Simulation summary

Zn2SnO4 (P4122) with Zr on 6.25% of the Zn sites (1.5×10²¹ cm⁻³), periodic array of neutral dopants, site beside 6 O, at the undoped r2SCAN lattice, site symmetry 2, no spin-orbit coupling; LAK on r2SCAN geometries (remark: not checked against measurements; another form is close in energy, and other methods may prefer it); mean energy of the second-lowest Zr d level in the conduction band (above the valence band edge): 4.85 eV; bottom of the second-lowest Zr d level in the conduction band (above the valence band edge): 4.50 eV; top of the second-lowest Zr d level in the conduction band (above the valence band edge): 5.25 eV; filling of the second-lowest Zr d level in the conduction band: 0.0 %; share on Zr of the second-lowest Zr d level in the conduction band: 59 %